DFT results

We ran SCAN on ZrCuSiAs in P4/nmm and found that its density of electronic states g(E) within roughly 0.2 eV on either side of the Fermi level is 0.163 states/eV per atom.
We ran TPSS on ordered TiSi₀.₅Ge₀.₅ in Pmmm ((001) in-plane biaxial strain of -1%) and found that its density of electronic states g(E) within roughly 0.2 eV on either side of the Fermi level is 0.577 states/eV per atom.
We ran GGA-PBEsol on IrPd₂NiGe₂ in P4̄m2 and found that its density of electronic states g(E) within roughly 0.2 eV on either side of the Fermi level is 0.388 states/eV per atom.
When MoCu in R-3m is calculated with GGA-PBE, the density of electronic states g(E) within roughly 0.2 eV on either side of the Fermi level is 0.751 states/eV per atom and the avg. Fermi velocity v_F is 5.699 10⁵ m/s.